Computed values

Q: What does DFT (r2SCAN) give for Al12 Ba7 K1 Na1 O24 Te1 [R3m]?
A: The magnetic moment is 0.00 Bohr magnetons per atom.

Task: estimate the r2SCAN+rVV10 result for the (001) surface of N1 Zr2 [I4_1/amd].
Answer: surface energy 2.06 J/m²

Q: What does r2SCAN+rVV10 give for AgCuWTe4 [I222]?
A: The mass per unit volume is 6.96 g cm⁻³, the signed distance to the hull of all other phases (positive above) is 72 meV/atom and the cohesion energy is 3.69 eV atom⁻¹.

Task: estimate the DFT (r2SCAN) result for ZrMoN2 [Pnma].
Answer: shear modulus 188 GPa and elastic modulus 466 GPa

Q: What does GW (G₀W₀@r2SCAN) give for O5 S1 Sn1 [Pnma] (start: r²SCAN)?
A: The computed energy gap is 5.63 eV.

Q: What does DFT (r2SCAN) give for C26 Sc6 Ti20 W1 [Fm-3m] (remark: the magnetic order is undecided)?
A: The largest site-resolved magnetic moment is 0.03 μ_B, the magnetization is 0.02 T and the absolute value of the spin polarization at EF is 1 %.

Q: What does DFT (r2SCAN) give for Mo2N3 [P63/mcm]?
A: The mass per unit volume is 7.79 g cm⁻³ and the cohesion energy is 5.56 eV atom⁻¹.

Task: estimate the DFT (r2SCAN) result for As2 Cd3 Ge1 S2 [P-4m2].
Answer: V/N 25.4 Å³/atom

Q: What does r2SCAN+rVV10 give for Ge1 S8 Sn3 [P-4]?
A: The bulk modulus B0 is 21 GPa.

Q: What does r2SCAN+rVV10 give for Mg2 Se8 Ti3 [P2_13]?
A: The heat of formation is -1.29 eV atom⁻¹.

Task: estimate the DFT (r2SCAN) result for Li1 Pt4 Sn7 [P-43m].
Answer: mass per unit volume 10.24 g cm⁻³, signed distance to the hull of all other phases (positive above) 19 meV/atom, cohesion energy 4.44 eV atom⁻¹ and N(EF) 0.28 per eV per atom

Q: What does DFT (r2SCAN) give for La2 Ni1 Si1 [P2_1/m]?
A: The mass per unit volume is 6.27 g cm⁻³, the signed distance to the hull of all other phases (positive above) is 10 meV/atom, the cohesion energy is 4.89 eV atom⁻¹ and the N(EF) is 0.46 per eV per atom.

Task: estimate the DFT (r2SCAN) result for Al6 Au3 Cu1 Ni2 Pd6 [Cm].
Answer: V/N 14.2 Å³/atom

Q: What does DFT (r2SCAN) give for Hf3 O6 Zr1 [Cmm2]?
A: The V/N is 11.1 Å³/atom.

Task: estimate the DFT (r2SCAN) result for Hf4Pd7Zn4 [P-43m].
Answer: mass per unit volume 11.43 g cm⁻³, signed distance to the hull of all other phases (positive above) 81 meV/atom, cohesion energy 4.60 eV atom⁻¹ and N(EF) 0.59 per eV per atom

Task: estimate the RPBE result for the (111) surface of Ir3 V1 [Pm-3m].
Answer: H adsorption energy (RPBE) -0.57 eV, ΔE_OH* (RPBE) -0.22 eV and E_ads(H) − E_ads(OH) (RPBE) -0.35 eV